Computed values

AlGa$_{2}$N$_{3}$ in Fmm2, no. 42 was studied in optB88-vdW, where its conduction-band effective mass equals 0.21 mₑ.
Within PBE+D3(BJ), MoSeS (molybdenum sulfoselenide) in P-6m2, no. 187 ((0001)-plane biaxial strain: -0.75%) is found to have a conduction-band effective mass of 0.62 mₑ.